First-principles data

Calculations on Al on Zr's site in reidite (ZrSiO4) (space group I41/a) with r2SCAN with HSE06 band edges (remark: further charges may be stable) yield a no. of unpaired electrons for defect charge +1 of 0.00, a no. of unpaired electrons for defect charge 0 of 1 and a no. of unpaired electrons for defect charge -1 of 0.00.